formula  system  functional  remark  0/-2 trap level above the valence band edge of 4H-SiC [eV]  E_CBM − ε(0/-2) in 4H-SiC [eV]  E(0/-2) − E_V, with E_V of amorphous SiO2 [eV]  trap level (0/-2) below E_C of a-SiO2 [eV]
interstitial O near the interface of SiO2 with the ±c faces of 4H-SiC  a-SiO2 on 4H-SiC(000-1), C face, interface 2, 0.6 Å into the SiO2, neighbours 2 Si at q = 0, 2 Si at q = -2  HSE  one site in one model; includes a wider rearrangement of the stack; its rebonding leaves an atom further out short of a bond; the defect moves or rebonds away from this site; not converged with the cell's size; this method missed its lab check  2.79  0.34  5.02  2.45